Computed values

- bare Ru(0001), band of the C-H stretch of CH3 bonded to three Ru (one mode per cell) at the reacting site before the step Me* + H* → CH4 (earlier: CH4 dissociates at a bond to H), 1.0 nm² cell: r2SCAN+rVV10 (remark: not checked against measurements) IR intensity per cell from the dynamic dipole normal to the surface 0.1 km/mol
- β-Si3N4(0001) surface terminated with 6.0 NH2 and 6.0 NH per nm², band of the N-H stretch of weakly hydrogen-bonded NH2 bonded to Hf and Si (the higher in wavenumber of 2 such; one mode per cell) at the reacting site after the step N-HfCl3* + NH3 → N-HfCl2(NH2)* + HCl (earlier: HfCl4 binds at N-H and loses Cl as HCl), 1.5 nm² cell: DFT (PBEsol) (remark: the product may have lower forms) d_avg of the bonds involved in the stretching mode 1.027 Å
- wurtzite ZnO (space group P63mc), vacancy of Zn, net spin 1 μB at charge -1 and 0 μB at charge -2: HISS (remark: this method missed its lab check) transition level ε(2-/1-) measured from the VBM 1.62 eV, transition level ε(2-/1-) measured down from the CBM 1.84 eV
- elementary step Al(CH3)3* + RhCl(CO)2* → Al(CH3)3Cl* + Rh(CO)2* on Al/Rh-terminated RhAl(110): rev-vdW-DF2 dTS(Rh-Cl), breaking bond 3.00 Å, dTS(Al-Cl), forming bond 3.36 Å, magnitude of the imaginary vibrational wavenumber at the saddle point, slab kept rigid 33 cm^-1, total net Bader charge of the adsorbed species in the TS geometry -1.25 e, ZPE correction to Ea,fwd -0.01 eV
- SiGe (F-43m) at a substitutional Sb doping level of 3.7×10²⁰ cm⁻³ (Ge-site dopant fraction x = 1.56%), ordered alloy, periodic array of neutral dopants, at the undoped r2SCAN lattice, no spin-orbit coupling: LAK on r2SCAN geometries (remark: not checked against measurements) electron Fermi energy (EF − Ec) with the donors replaced by host atoms and their electrons compensated by jellium 0.145 eV
- cleavage of the OsBr–Br bond in gas-phase OsBr2: PBE0-D3(BJ)//ωB97X-D3(BJ) (remark: not checked against measurements; includes a large, rough spin-orbit shift) bond dissociation energy D_0 3.58 eV
- InGaZnO4 (amorphous, low density, 5.24 g/cm³), Zn atom (bonded to 3 O; to 4 O without the defect; 1.57 Å from the defect) at an O vacancy (charge 0; the missing O was bonded to 1 Ga and 2 Zn; nearest metals Zn at 1.4 Å, Zn at 1.6 Å, Ga at 1.6 Å, Zn at 3.5 Å and Ga at 3.6 Å): r2SCAN meta-GGA (remark: such values missed their lab check; a learned potential made the glass) ⁶⁷Zn C_Q -10.5 MHz, EFG asymmetry parameter η 0.21
- ZrO2(-111) (monoclinic, hydroxylated, bridging OH at 4.5 nm⁻²), O atom (bonded to H and C; donating an H bond to O) of intact adsorbed acetic acid, coverage 0.75 per nm²: HSE06 ΔSCF on r2SCAN+rVV10 geometries (remark: not checked against measurements; at best metastable, as a reacted form is lower; a bond of the surface opens) O 1s binding energy shift relative to O bonded to H and C in gas-phase AcOH -2.54 eV
- rocksalt-structured GaN with 2.08% of its cation sites taken by Li and 4.17% by Zr, stress-free, one quasi-random Ga45Zr2LiN48 cell: r2SCAN+rVV10 (remark: this method missed its lab check) total energy difference with respect to the wurtzite phase 771.3 meV per formula unit
- In-Zn-O in the amorphous phase (In:Zn at. ratio 5:1), O atom (bonded to 4 In at 2.11 to 2.41 Å), defect-free, quenched sample 1: r2SCAN meta-GGA (remark: such values missed their lab check; a learned potential made the glass) NQCC C_Q for ¹⁷O 2.92 MHz, EFG asymmetry parameter η 0.36
- surface-methylated a-SiO2 mimicking SiOCH (per nm²: 2.8 Si-CH3, 1.4 OH) with O-WF5* grafted by reaction of WF6 at O-H* (byproduct HF), H2 adsorbed, 1.45 nm² cell, gas at 10 Pa: transition-state theory on r2SCAN+rVV10 (remark: not checked against measurements; one patch of a glass that a learned potential made; the slab may have a lower form) log₁₀ of the equilibrium fractional surface coverage of the undissociated molecule at 250 °C, reactions excluded -7.3
- the gas-phase dissociative electron attachment e⁻ + IrOCl → IrO⁻ + Cl: PBE0-D3(BJ)//ωB97X-D3(BJ) (remark: not checked against measurements) thermochemical threshold Eth(0 K) 2.02 eV
- TiH2⁺ (rearranged) + H + 2e⁻ channel in the electron ionization of gas-phase TiH3: B2GP-PLYP-D3(BJ)//ωB97X-D3(BJ) (remark: not checked against measurements) thermochemical threshold Eth(0 K) 9.28 eV
- otherwise H-terminated Si(001)-(2×1) with rebonded SB steps, reaction Cl* + H* → HCl(g) (recombinative desorption) at the two atoms of the upper terrace's last dimer (Si-Cl and Si-H), 4.73 nm² cell: rev-vdW-DF2//r2SCAN+rVV10 (remark: r2SCAN+rVV10 missed its lab check on barriers; a bare dimer is flat rather than buckled in some state) activation barrier 2.47 eV, activation energy of the reverse reaction starting from the adsorbed products 0.01 eV, energetic span of the reaction path, desorption included (largest rise from any state to a later one) 2.74 eV
- reaction RuO3(OH)* → RuO4* + H* on Ru/Si-terminated CsCl-type RuSi(110): rev-vdW-DF2 dTS(O-H), breaking bond 1.43 Å, magnitude of the imaginary vibrational wavenumber at the saddle point, slab kept rigid 1159 cm^-1, total net Bader charge of the adsorbed species in the TS geometry -3.75 e, ZPE correction to Ea,fwd -0.17 eV
- gas-phase reaction AuMe3(CO) → AuMe3 + CO: ωB97M(2)//PBE0-D3(BJ) (remark: this method missed its lab check) bond dissociation enthalpy at 298 K 101.2 kJ mol⁻¹